Calculated properties

Compound, Space group, Method, Result, experiment
nickel monosilicide, No. 71, DFT (r2SCAN), E_form -0.42 eV/atom, "NiSi (Pnma): formation enthalpy -20.5 kcal/mol, or -0.444 eV/atom (298 K)"
silicon phosphide, No. 83, DFT (r2SCAN), ρ_calc 1.95 g cm⁻³; energy relative to the most stable decomposition products 20 meV atom⁻¹; crystal binding energy relative to isolated atoms 4.20 eV/atom, SiP (Cmc21): density 2.4 g/cm³ (powder)
NbMoO4, P21, DFT (r2SCAN), ρ_calc 6.14 g cm⁻³; energy relative to the most stable decomposition products 32 meV atom⁻¹; crystal binding energy relative to isolated atoms 6.35 eV/atom, -
cobalt copper gallium antimonide CoCu₂GaSb₂, No. 24, r2SCAN+rVV10, bulk modulus 106 GPa, -